| Formula | Space group | Functional | Result |
|---|---|---|---|
| Br6CdLaNa | P-31c, No. 163 | HSE06 | computed band gap 4.6 eV |
| Cu3EuNi2 | P6/mmm, No. 191 | r2SCAN | magnetisation 0.90 T; spin polarisation at Fermi level 65 % |
| InPd2Th2 | P4/mbm, No. 127 | r2SCAN | plasma frequency 3.52 eV; rms Fermi velocity 4.08 ×10⁵ m/s; resistivity times mean free path 17.2 ×10⁻¹⁶ Ω m²; lowest plasma frequency 3.17 eV; highest plasma frequency 4.15 eV; resistivity times mean free path along best axis 13.0 ×10⁻¹⁶ Ω m² |
| CuRh3Zn2 | Cmmm, No. 65 | r2SCAN | electrons per atom (filled shells, Rh 4d) 8.6; band centre from the Fermi level (filled shells, Rh 4d) -2.08 eV; electrons per atom (filled shells, Cu 3d) 9.6; band centre from the Fermi level (filled shells, Cu 3d) -2.63 eV; electrons per atom (filled shells, Zn 3d) 10; band centre from the Fermi level (filled shells, Zn 3d) -6.76 eV |